We ran PBEsol on orthorhombic BaTaNbO6 (Pmc21, orthorhombic) (remark: without LO-TO splitting) and found that its highest zone-center phonon is 824 cm⁻¹.
We ran r²SCAN on Ba2YAsO6 (Fm-3m) (remark: without LO-TO splitting) and found that its highest zone-center phonon is 740 cm⁻¹.
When NaLi2Sb (R3m) is calculated with r²SCAN (remark: without LO-TO splitting), the highest zone-center phonon is 368 cm⁻¹.
When NaSi2N3 (Cmc21) is calculated with r²SCAN (remark: without LO-TO splitting), the highest zone-center phonon is 1120 cm⁻¹.